compound & case & theory & remark & length of the shortest titanium–oxygen bond [Å] & maximum bond distance r$_{max}$(Ti–O) [Å] & length of the Ti-Cl bond to the adsorbed species [Å] \\
\hline
bare TiO$_2$ anatase (101) surface & surface Ti atom (bonded to 5 O, and to Cl of the adsorbate; 0.8 Å below the adsorbate-free surface's top heavy atom) beside intact adsorbed Si2Cl6, coverage = 0.86/nm2 & r2SCAN+rVV10 & at best metastable, as a reacted form is lower & 1.79 & 2.03 & 2.87 \\